First-principles data

formula & symmetry & method & net magnetic moment μ [Bohr magnetons per atom] \\
\hline
rhombohedral CdMnSeTe & R-3m, no. 166 & DFT (LDA) & 0.8 \\
trigonal Mo$_{2}$IrCo & P3m1, no. 156 & DFT (r2SCAN) & 0.3 \\